orthorhombic NiPd3Zn2(0 1 0) surface (Cmmm), 12.7 Å film | HISS | average DOS within approximately ±0.2 eV of the Fermi level: 0.236 states/eV per atom | degree of spin polarisation around E_F: 4.63 % | maximum local spin moment: 1.015 μB